DFT results

α-cristobalite SiO2(101) with 4.9 NH2 per nm², etch step (*O)SiF3 + HF(g) + H2O(g) → *OH + H2O(g) + SiF4(g) (HF breaking the last Si-O back bond, with H2O as the proton's relay; once the site has reacted with 2 HF), 1.63 nm² cell by HSE06-D3(BJ)//r²SCAN+rVV10 (remark: not checked against measurements; the surface is metastable, as it has a lower form) -> reaction energy from separated reactants to separated products 0.20 eV, ΔE_r for the most favorable site identified (isolated reactants → isolated products) 0.02 eV, final-state energy relative to the separated reactants (products still adsorbed) -0.65 eV
protolytic cleavage of a ligand from ZrF4 by (CH3)3CNH2 yielding Zr((CH3)3CNH)F3 and HF in the gas phase by ωB97X-D3(BJ) -> Zr–N internuclear separation for the new bond in the first-listed product 2.01 Å, Zr-N Mayer BO (bond formed, product 1) 1.00, Hirshfeld charge q(Zr) in the first product 0.89 e, r_H–F (new bond in product 2) 0.93 Å, H–F Mayer bond order in the second product (new bond) 0.97
initially bare Si(111), with adatoms and rest atoms (2×2), then modified (added H: 2.6 per nm²), recoil ejection of SiH from the surface, 8.937 eV center-of-mass recoil of SiH along the outward normal, with its Si atom 2.86 Å below the highest atom and 3 Si-Si bonds to the substrate, cell area 1.54 nm², T = 0 K, one trajectory by r²SCAN molecular dynamics -> force on SiH at 7.12 fs (positive back toward the surface) 3.55 eV/Å, force on SiH at 14.88 fs (positive back toward the surface) 5.09 eV/Å, force on SiH at 24.45 fs (positive back toward the surface) 3.91 eV/Å, force on SiH at 36.15 fs (positive back toward the surface) 1.99 eV/Å, force on SiH at 52.06 fs (positive back toward the surface) 1.46 eV/Å, force on SiH at 75.76 fs (positive back toward the surface) 0.73 eV/Å
elementary step SiCl2OC(CH3)(CHC(CH3)(O))* → SiClOC(CH3)(CHC(CH3)(O))* + Cl* over the Co/Si-terminated CoSi2(110) slab by optB88-vdW//rev-vdW-DF2 (remark: the same calculation in rev-vdW-DF2 missed its lab check) -> E_a from the adsorbed reactant 0.22 eV
hexagonal La2O3 in P-3m1, Co on La's site, charge 0, spin 2, about Cs symmetry, nucleus: La with 7 O at 2.37 to 2.83 Å, 3.95 Å from the atom with the most spin, mean of 2 alike by r²SCAN on HSE06 geometries (remark: hardly checked against measurements for such a metal; the isotropic part lacks core polarization) -> A_iso(¹³⁹La) 5.28 MHz, axial component T of the ¹³⁹La A-tensor (A∥ = a_iso + 2T) 0.75 MHz
amorphous In-Ga-Zn oxide (In:Ga:Zn = 10:1:1), O atom (bonded to 3 In; 3.72 Å from the defect) at interstitial H (charge +1; as a hydroxyl; nearest metals In at 2.8 Å, In at 2.9 Å, In at 2.9 Å, In at 3.0 Å and In at 3.0 Å) by HSE06 on r²SCAN geometries (remark: such values missed their lab check; a learned potential made the glass; includes a lasting rearrangement of the glass) -> C_Q (e²qQ/h) of ¹⁷O 5.05 MHz
the reaction Si2H6* → 2 SiH3* on Si-terminated tetragonal MoSi2(112) precovered with 1.8 C6H6 per nm², 1.65 nm² cell by rev-vdW-DF2 (remark: this method missed its lab check on clean surfaces' barriers; the clean surface's cell may differ in width) -> transition-state energy relative to that on the clean surface, both referenced to the gas phase 0.29 eV
Ge(001)-2x1:Cl, reaction SiH2(g) + Cl* → SiH2Cl* (insertion in a surface bond) at a surface Ge atom, periodic surface cell, 2.56 nm² by HSE06-D3(BJ)//r²SCAN+rVV10 (remark: not checked against measurements; a barrierless path may exist; a lower path may exist; other bonds change too) -> activation barrier relative to the start of the reaction pathway 1.25 eV, reverse activation energy 2.41 eV
non-crystalline In–Ga–Zn oxide with [In]:[Ga]:[Zn] = 1:4:1, O atom (bonded to 1 In and 2 Ga; 3.56 Å from the defect) at interstitial H (charge +1; as a hydroxyl; nearest metals Ga at 2.4 Å, Zn at 2.5 Å, Ga at 3.1 Å, Ga at 3.2 Å and Ga at 3.3 Å) by DFT-r2SCAN (remark: not checked against measurements; a learned potential made the glass; includes a lasting rearrangement of the glass; without the cell's charged background, about 0.2 eV higher per unit of positive charge; with the core hole its sign may differ) -> O 1s binding energy shift in the initial-state approximation, relative to the O mean in the pristine film -0.01 eV, initial-state O 1s core-level binding energy shift relative to the same atom in the defect-free structure 0.12 eV
monoclinic (P21/c) HfO2 with Mg on 6.25% of the cation sites and Mo on 6.25% of the cation sites, stress-free, one quasi-random Hf28Mg2Mo2O64 cell by DFT (LDA) (remark: not checked against measurements) -> relative energy (polar Pca2_1 phase = 0) -42.4 meV per formula unit
reaction Al(CH3)2Cl* → Al(CH3)2* + Cl* on Al-terminated RuAl(100) precovered with 2.5 Me-amd per nm², 1.61 nm² cell, Me-amd: N,N'-dimethylacetamidinate by optB88-vdW//rev-vdW-DF2 (remark: the same calculation in rev-vdW-DF2 missed its lab check on clean surfaces' barriers; the saddle has no imaginary mode on a rigid slab; the layer rearranges into a higher form than its reference, and a lower one may exist) -> E_a from the adsorbed reactant 0.33 eV
a-In-Zn-O (cation ratio In:Zn = 2:1), In atom (bonded to 6 O at 2.10 to 2.35 Å), quenched structure 7, no defects by r²SCAN with semicore states (remark: such values missed their lab check, which had only other elements; a learned potential made the glass) -> ¹¹⁵In nuclear quadrupole coupling constant (C_Q) -260 MHz
the reaction BH2OC(CH3)(CHC(CH3)(O))* → BHOC(CH3)(CHC(CH3)(O))* + H* on Mo(111) by optB88-vdW//rev-vdW-DF2 (remark: the same calculation in rev-vdW-DF2 missed its lab check; a lower, chelated state may have been missed) -> E_a from the adsorbed reactant 0.07 eV
a-Ga-Zn-O (cation ratio Ga:Zn = 1:2), O atom (bonded to 4 Zn; 3.89 Å from the defect) at an O vacancy holding one H (charge -1; as H on metal; the missing O was bonded to 1 Ga and 3 Zn; nearest metals Zn at 1.8 Å, Zn at 1.9 Å, Zn at 1.9 Å, Ga at 2.3 Å and Zn at 3.2 Å) by LAK on r²SCAN geometries (remark: such values missed their lab check; a learned potential made the glass; metals trap two of the electrons, and in HSE06 such forms are almost never as stable as charge +1) -> C_Q (e²qQ/h) of ¹⁷O 2.15 MHz
SiC in P63mc, interstitial O at the C core of the basal 30° Shockley partial, 4H polytype, Burgers vector 1/3⟨1-100⟩, line along ⟨11-20⟩, glide plane (0001), core structure: glide set, with its core atoms paired along the line, one defect per 12.3 Å of line by DFT-r2SCAN -> d_min(O–X) in bulk, X = any neighboring atom, charge state 0 1.41 Å, Löwdin atomic charge on O in the bulk (q = 0) -0.57 e, V_rel in bulk (charge state 0) 10.0 Å³
molybdenite (MoS2) in P63/mmc, hexagonal, pair made of a nitrogen atom occupying a sulfur lattice site and a titanium atom occupying a molybdenum lattice site, 2H polytype, at the measured lattice, charge -1, Cs symmetry, local vibrational mode: the highest of 5 by DFT-HSE06 -> ω_harm 635 cm-1
Pt(111)/wz-Al0.67Sc0.33N(0001)/Pt(111) heterostructure under short-circuit conditions, 8 cation monolayers, zigzag cation ordering, fcc Pt electrodes strained to the film's in-plane lattice, abrupt single-domain, every outermost cation at the top interface swapped for Sc, P pointing from the top interface toward the bottom one by spin-polarized r²SCAN+rVV10 on geometries relaxed without spin (remark: the same calculation in HSE06 missed its lab check) -> n-type Schottky barrier with polarisation pointing away from the interface 2.29 eV, electron Schottky barrier height with polarization pointing toward the interface 2.11 eV, p-type Schottky barrier with polarisation pointing away from the interface 0.87 eV, p-type SBH (polarization into the interface) 1.05 eV
O vacancy with added F near the interface of nitrided SiO2 on the polar faces of 4H-SiC, nitrided SiO2/4H-SiC(000-1) C-face interface 2, 0.6 Å into the amorphous SiO2 by TASK (remark: one site in one model; shallow levels aren't counted; its depth differs with its charge) -> thermodynamically stable charge state with the Fermi level at the 4H-SiC CBM -1 e
Mo3Al in Pm-3n, cubic, Cr3Si-type, (011)[100] shear, other stress components relaxed by DFT-PBEsol (remark: the same calculation in r2SCAN missed its lab check) -> ideal shear strength (first maximum of the true stress) 24.4 GPa
monoclinic HfO2 in P21/c, monoclinic, pair made of a barium atom occupying a hafnium lattice site and a copper interstitial defect, lowest-energy configuration for each charge state by DD-r²SCAN (remark: not checked against measurements) -> lowest principal value of the elastic dipole tensor for q = -1, E_F = E_VBM (positive = expansive) 20.9 eV, intermediate principal value of the force dipole tensor (elastic dipole, positive for dilation of the crystal) in the -1 charge state, E_F at the valence band top 32.3 eV, elastic dipole tensor, max. principal value (q = -1, E_F at VBM, > 0 for expansion) 44.4 eV
V_O with extra H near the Al2O3-on-4H-SiC(0001) interface, depth 0.8 Å in a-Al2O3 from interface 1, on Si-face 4H-SiC (0001) by DFT-HSE06 (remark: one site in one model; a metastable level; includes a wider rearrangement of the stack; this method missed its lab check) -> E_t − E_v (0/-1), 4H-SiC 2.26 eV
tetragonal rutile SnO2, pair made of an antimony atom occupying a tin lattice site and a zinc atom occupying a tin lattice site, charge 0, spin 1/2, about Cs symmetry, nucleus: Sn with 6 O at 2.01 to 2.08 Å, 4.69 Å from the atom with the most spin by DFT-HSE06 (remark: the isotropic part lacks core polarization) -> tin-119 hyperfine tensor eigenvalue with the smallest absolute value 15.3 MHz, ¹¹⁹Sn hyperfine A-tensor eigenvalue with the second-largest absolute value 15.4 MHz, largest-magnitude ¹¹⁹Sn A-tensor principal component 16.4 MHz
the reaction WCl5* + H* → WCl4* + HCl* on Si-terminated tetragonal WSi2(112) precovered with 7.2 H per nm², 1.24 nm² cell by RPBE//rev-vdW-DF2 (remark: the layer rearranges into a higher form than its reference, and a lower one may exist; the barrier may be too low, as DFT didn't follow the whole path; DFT didn't follow the whole path) -> activation energy relative to the separately adsorbed reactants 1.46 eV
monoclinic (P21/c) Hf0.75Zr0.25O2 with Si on 3.12% of the cation sites, stress-free, one quasi-random Hf23Zr8SiO64 cell by r²SCAN+rVV10 -> mean Bader charge on Si atoms 3.28 e, mean Bader charge on Hf atoms 2.72 e, mean Bader charge on Zr atoms 2.69 e, mean Bader charge on O atoms -1.36 e
non-crystalline In–Ga–Zn oxide with [In]:[Ga]:[Zn] = 1:3:6, Ga atom (bonded to 4 O at 1.80 to 1.88 Å), quenched structure 7, no defects by r²SCAN with semicore states (remark: such values missed their lab check; a learned potential made the glass) -> C_Q (e²qQ/h) of ⁷¹Ga -15.9 MHz
CuAl2 in I4/mcm, tetragonal, isolated 0.75 nm thick (101) slab, 12 atomic layers thick, terminated on each side by Al 0.34 Å above the next Cu plane before relaxation, ordered top-side N adsorption at 4.3×10¹⁴ atoms/cm², [1-1-1] transport at 300 K by DFT-r2SCAN (remark: not checked against measurements; partly reconstructed from the ideal cut) -> G_ball/W (ΔE_F = -0.2 eV) 5.14 G₀/nm, G_ball/W (ΔE_F = -0.1 eV) 4.58 G₀/nm, G_ball/W (ΔE_F = +0.1 eV) 4.26 G₀/nm, G_ball/W (ΔE_F = +0.2 eV) 4.41 G₀/nm
InP in F-43m, cubic, ordered alloy with Sb substituting for 1 of 8 P atoms, charge-neutral In8P7Sb cell with F-43m symmetry, under [111] uniaxial tensile stress, remaining stresses zero by HSE06 on r²SCAN geometries (remark: on a coarse k-mesh that may miss the band edges) -> bandgap between the highest occupied and lowest unoccupied states at the maximum of the r2SCAN stress–strain curve (zero if the guest species contributes free carriers) 0.00 eV
aqueous-phase Si–N bond cleavage by H2O in the silicon nitride model cluster Si(OH)3-NHSiH3, alt. to lowest path found, associative mechanism, pure H₂O, 4 additional explicit H₂O by ωB97M-V/SMD//B3LYP-D4 (remark: this method missed its lab check; ωB97M-V's Si-N barriers are far below those from measured etch rates) -> activation free energy at 25 °C (largest rise from the reactants or any earlier minimum) 88.0 kJ mol⁻¹
HfF4(-111), reaction Hf(NMe2)* + 3 F* → Hf vacancy + HfF3(NMe2)(g) at a top Hf atom (originally bonded to 6 F), 1.78 nm^2 surface supercell by HSE06-D3(BJ)//r²SCAN+rVV10 (remark: not checked against measurements) -> desorption energy of the etching product 3.16 eV
(100)-oriented anatase TiO2/HfO2 superlattice, P21/m phase, 3/1 cation-layer periodicity, no external stress by r²SCAN+rVV10 (remark: not checked against measurements) -> theoretical E_gap 2.55 eV
Ce-doped polar orthorhombic ZrO2 (Pca2₁) with Ce on 12.5% of cation sites, (111) thin film, in-plane biaxial strain 0%, one Zr28Ce4O64 quasirandom supercell, homogeneous ferroelectric switching with the path passing through the tetragonal polymorph by r²SCAN+rVV10 (remark: not checked against measurements) -> polarisation switching barrier 25.0 meV per formula unit, energy of the switched state referenced to the as-built state, dopants staying on the same sites 2.9 meV per formula unit, spontaneous polarization P_s (half the switched charge along c) 47.6 μC/cm², spontaneous polarization in the film thickness direction 27.7 μC/cm²
a shorted capacitor of wurtzite Al0.67Sc0.33N (0001) between Ti-ended TiN(111) electrodes, 8 cation planes thick, ordered alloy with zigzag chains of the rarer cation, rock-salt TiN strained to fit the film, abrupt single-domain model, polarized from bottom to top, with one N vacancy in the layer of cation plane 3 from the bottom, one per 55 Å², neutral cell by RPBE on r²SCAN+rVV10 geometries (remark: not checked against measurements; the electrode is strained by up to 5.6%) -> vacancy formation energy E_f (N2 reference at 0 K, no correction) 3.77 eV